Simulation summary

At the r2SCAN level, Sn5Se7 (tin selenide) in #12 shows a lattice constant a of 13.46 Å, a lattice constant b of 4.013 Å, a lattice constant c of 12.68 Å and a β of the conventional cell of 103.8 °.
At the MACE-MPA-0 (machine-learned potential) level, BaAlP2O8 in #164 shows an elastic constant C11 of 115.8 GPa, an elastic constant C12 of 113.4 GPa, an elastic constant C13 of 38.53 GPa, an elastic constant C33 of 72.61 GPa and an elastic constant C44 of -25.17 GPa.
At the r²SCAN+SOC level, the (100) facet of Ba2Sr2Ca3 intermetallic in #2 (7.7 Å slab) (remark: doubtful: it includes the strain energy of another functional's geometry) shows a surface energy of 0.5 J/m2.
At the rVV10 level, ScSeCl in #59 shows a bulk modulus of 32 GPa.